DFT results

| Crystal | Space group | Case | Functional | Calculated band-gap energy [eV] |
|---|---|---|---|---|
| Cu5O4F | P21 | - | r²SCAN | 0.17 |
| MgBe4O5 | R3m | - | r²SCAN | 5.17 |
| SrGaSn5 | P1 | - | r²SCAN | 0.00 |
| Ni4AgZn4Al | P4/m | - | HSE | 0.00 |
| PdInF5 | P63/mmc | - | r²SCAN | 0.25 |
| Cu3Al20Sb21 | P1 | - | HSE | 1.20 |
| W2CuSn | P3 | - | r²SCAN | 0.00 |
| Ba3YInSb4 | Pnnm | - | HSE | 0.82 |
| ScSbS3 | Pnma | - | r²SCAN+rVV10 | 1.46 |
| Mg6CoFe17O31N | P1 | - | HSE | 1.99 |
| PaSn | Immm | - | r²SCAN+rVV10 | 0.00 |
| Mg3HfO5 | Cmcm | - | r²SCAN | 3.53 |
| Fe3ScO6 | C2/c | - | HSE | 3.33 |
| BiAlO4 | I41md | - | evGW0 | 1.92 |
| SrZrN2 | P63/mmc | - | r²SCAN | 0.85 |
| TlPb2SbO4 | Pmn21 | - | HSE | 2.92 |
| tetragonal spinel CuRh2O4 | - | - | HSE | 1.48 |
| Th2TcAuSnTe | R3m | - | HSE | 0.47 |
| BaZn2S3 | Cc | - | r²SCAN | 2.74 |
| silver metaborate (AgBO2) | I-4m2 | - | HSE | 2.97 |
| Pd5Si2F2 | P1 | - | r²SCAN | 0.00 |
| BeGaAsTe | R3m | nonmagnetic calculation | HSE | 1.08 |
| sodium antimony hexafluoride (NaSbF6) | R-3 | - | HSE | 7.79 |
| Hf2TiN4 | Pnma | - | r²SCAN+rVV10 | 0.88 |